According to r2SCAN meta-GGA, the neutral potassium vacancy in Au3K2CsSb2 in R-3m (32-atom supercell, elemental reference states) (remark: doubtful) has a defect formation enthalpy ΔHf of 1.81 eV.
According to r2SCAN meta-GGA, a neutral Si vacancy in TaSi2C3 in I-4m2 (30-atom cell, from the pure elements) has a defect formation enthalpy ΔHf of 3.00 eV.
According to PET-OMat-S (machine-learned potential), neutral antisite copper on the scandium sublattice in Cu9Sc2Ca in C2/m (36-atom supercell, elemental reference states) has a defect formation enthalpy ΔHf of 0.75 eV.
At the GGA-PBEsol level, the neutral nitrogen vacancy in Zr3N2 in Immm (35-atom cell, Zr-rich growth conditions) shows a defect formation enthalpy ΔHf of 0.21 eV.
According to HSE06+D3(BJ), neutral antisite sulfur on the selenium sublattice (site 3 of 3) in ordered Hf0.75Zr0.25S1.25Se0.75 in P3m1 (36-atom supercell, elemental reference states) (remark: doubtful: it includes the strain energy of another functional's geometry) has a defect formation enthalpy ΔHf of -0.42 eV.
According to PET-OMAD-S (machine-learned potential), the neutral niobium vacancy in Ga3PtNb2 in P6_3/mmc (36-atom supercell, elemental reference states) has a defect formation enthalpy ΔHf of 2.21 eV.
According to HSE06 hybrid DFT, neutral antisite palladium on the bismuth sublattice in PdBi2 in Pa-3 (24-atom cell, Bi-rich growth conditions) (remark: doubtful: it includes the strain energy of another functional's geometry) has a defect formation enthalpy ΔHf of 1.61 eV.
At the WC level, neutral antisite aluminum on the gold sublattice in AlAuHf in P-6m2 (36-atom supercell, elemental reference states) (remark: doubtful: it includes the strain energy of another functional's geometry) shows a defect formation enthalpy ΔHf of 0.52 eV.